Computed values

gaseous BMe2(NCO), name: (isocyanato)dimethylborane
functional: ωB97M-V//ωB97X-D3(BJ)
remark: not checked against measurements
first vertical ionization energy: 10.40 eV
adiabatic ionization potential: 9.91 eV

gaseous InMe(OSiH3), name: methyl(siloxo)indium
functional: CCSD(T)//ωB97X-D3(BJ)
remark: not checked against measurements
first vertical ionization energy: 7.82 eV
adiabatic ionization potential: 6.76 eV
VEA: 1.68 eV
AEA: 2.09 eV
VDE of the anion: 2.41 eV